crystal, space group, case, functional, DOS near EF (about ±0.4 eV) [states/eV per atom]
γ-titanium aluminide, -, "ruthenium on the titanium site, 1 in 16", vdW-DF2, 0.874
Sc₈As₃PSe₄, R3̄m, "sulfur on the selenium site (site 1 of 2), 1 in 8", HISS, 0.315